PBEsol run on hexagonal ThTlInF6 [P-6] finished: volume = 17 Å³ per atom
LDA run on SnTe2 [R-3m], on the lattice of TiTe2 (remark: without LO-TO splitting) finished: top optical phonon = 152 cm⁻¹
HSE06 run on orthorhombic In3GaAlAs5 [Imm2] finished: calculated smallest direct gap = 0.878 eV
LDA run on In2GaAlSb4 [P-4m2] finished: lowest optical phonon at the zone centre (negative if imaginary) = 37.80 cm⁻¹